Computed values

crystal & system & method & remark & total-energy change from initial to final state [eV] \\
\hline
Ga dangling bond back-bonded to three N atoms near the interface of SiO2 on the polar faces of GaN & 0.7 Å into the GaN from interface 1, the Ga face, (0001), of GaN against SiO2, total charge 0, reaction: Ga• + HCl → Ga-Cl + H & r2SCAN+rVV10 & one path at one site in one model; the released atom ends up bonded, not free; an end point may not be fully relaxed; the path dips below its start; not checked against measurements & 0.50 \\
interfacial As dangling bond (two Ga and one As back-bond) in Al2O3 on As-terminated GaAs(001) & 1.6 Å into the GaAs from interface 2, the lower As-terminated (001) face of GaAs against Al2O3, total charge 0, reaction: As• + NH3 → As-NH2 + H & HISS & one path at one site in one model; the released atom ends up bonded, not free; an end point may not be fully relaxed; the path dips below its start; the reactants have a lower arrangement; not checked against measurements & -0.60 \\